Task: estimate the HSE06 result for N incorporated on the O sublattice in rhombohedral perovskite AlLaO3 (total spin moment of 1 μB in the 0 charge state and 0 μB in the -1 charge state).
Answer: mass-weighted displacement ΔQ between the charge states (0/-1) 2.59 amu^½ Å and largest displacement of an atom between the charge states (0/-1) 0.12 Å

Q: What does one-shot HSE06 on r²SCAN+rVV10 orbitals and geometries give for a freestanding (001)-oriented Hf0.5Zr0.5O2 thin film 6 cation layers thick, cut from the ferroelectric orthorhombic Pca2_1 phase (polarization parallel to c, Hf and Zr on alternate planes, 1×2 cell, 2 × (OH⁻ added at the polarization's positive face, H⁺ added at its negative face), 1 Be substituting Hf and 1 O vacancy per 53 Å² cell, dopants in the middle layers of the film) (remark: not checked against measurements; the doped film is only metastable; includes a rearrangement of a face)?
A: The solution energy (taking up wurtzite BeO and giving off monoclinic HfO2) is 1.747 eV per Be.

Q: What does r²SCAN on HSE06 geometries give for C on O's site next to Sr on Hf's site in HfZrO4 (Pc) (polar orthorhombic phase, Hf and Zr in alternate (001) planes, charge -1, spin 1/2, on the O site with 2 Hf and 1 Zr at a mean 2.11 Å, about C1 symmetry, nucleus: O with 2 Hf at 2.13 to 2.28 Å and 2 Zr at 2.18 to 2.20 Å, 2.62 Å from the atom with the most spin) (remark: in a test radical the isotropic part was over 25% off the all-electron value)?
A: The isotropic ¹⁷O hyperfine coupling a is -15.9 MHz and the axial ¹⁷O hyperfine coupling b (A∥ = a + 2b) is -4.68 MHz.

Q: What does detailed balance with unit sticking on r²SCAN+rVV10//rev-vdW-DF2 give for SiBrI3 on the silicon-terminated (021) surface of C49-phase TiSi2 (lattice parameters a < c < b) (remark: the same calculation in rev-vdW-DF2 missed its lab check on binding energies; some starts fell apart, so it may be short-lived)?
A: The log10 of the desorption rate constant in s⁻¹ (200 °C) is 11.9, the log10 of the desorption rate constant in s⁻¹ (300 °C) is 12.8 and the log10 of the desorption rate constant in s⁻¹ (400 °C) is 13.4.

Task: estimate the DD-PBE0 on HSE06 geometries result for Mg incorporated on the B sublattice in BN (No. 216) (charge +1, spin 1, about C3v symmetry, nucleus: Mg with 4 N at 1.82 to 1.85 Å, part of the defect, 1.85 Å from the atom with the most spin) (remark: probably depends on the cell's size).
Answer: quadrupole coupling eQVzz/h of ²⁵Mg -14.2 MHz and net spin on the atom (in its Voronoi cell) 0.043 electrons

Task: estimate the HSE06-D3(BJ)//r²SCAN+rVV10 result for the reaction O-H* + ZnEt2 → O-ZnEt* + C2H6 (first ligand exchange) on hydroxylated β-Ga2O3(010) bearing 5.8 terminal and 5.8 bridging OH groups per nm² (slab area 1.37 nm² per cell) (remark: not checked against measurements).
Answer: adsorption energy before reaction (negative if bound) -0.92 eV, reaction energy (from the separated reactants to the separated products) -2.10 eV, reaction energy (from the separated reactants to the separated products, at the best site found) -2.17 eV, reaction energy (from the separated reactants to the adsorbed products, before desorption) -2.42 eV and desorption energy of the gaseous product 0.32 eV

Task: estimate the optB88-vdW//rev-vdW-DF2 result for HCOOH(ads) → COOH(ads) + H(ads) on Ru(0001) with 0.6 nm⁻² of preadsorbed para-cymene (1.59 nm² cell, cymene: p-cymene) (remark: the same calculation in rev-vdW-DF2 missed its lab check on clean surfaces' barriers; the clean surface's cell may differ in width).
Answer: energy of the transition state less that on the clean surface, both relative to the gas 0.04 eV

Task: estimate the RPBE//rev-vdW-DF2 result for adsorbed CH2 → adsorbed CH + adsorbed H on η2-CuAl(001) with Al/Cu termination, lattice axes labelled so that b < c < a (remark: not checked against measurements).
Answer: reaction energy (each species adsorbed separately) 0.56 eV